NbAu3 [P4/mmm, #123] by DFT (r2SCAN) => calculated energy gap 0.00 eV
tetragonal tungsten bronze Ba3Ta5O15 by DFT (r2SCAN) => calculated energy gap 0.00 eV